{"compound": "In5GaN3As3", "space_group": "P31m", "method": "LDA", "lattice constant a [Å]": 6.497, "lattice parameter c [Å]": 6.504}